Compound; Case; Theory; Remark; Bader atomic charge q(Zn) in the electronic ground state [e]; Bader charge of Zn with the core hole (hole charge included) [e]
bare wurtzite ZnO(10-10) surface; "surface Zn atom (bonded to 3 O, and to S of the adsorbate; level with the adsorbate-free surface's top heavy atom) beside intact adsorbed EtSH, coverage = 0.75/nm2"; r2SCAN on r2SCAN+rVV10 geometries; at best metastable, as a reacted form is lower; 1.20; 1.77